[VASP (PBEsol, Makov-Payne)] La–VO pair (threefold O site) in HfO2 at Δμ(O) = −2 eV (remark: Fermi level 2 eV below the conduction edge): defect formation energy = 3.05 eV
[VASP (HSE06 single points, Freysoldt)] F on a fourfold site next to Ge and Sr in ZrO2 at a relative chemical potential Δμ(O) of −3 eV (remark: Fermi level 2 eV below the conduction edge): defect formation energy = 1.97 eV
[our DFT code (r²SCAN, Freysoldt)] fourfold Cl beside Ti and Si in Y2O3 at Δμ(O) = −4 eV (remark: Fermi level 2 eV below the conduction edge): defect formation energy = 1.46 eV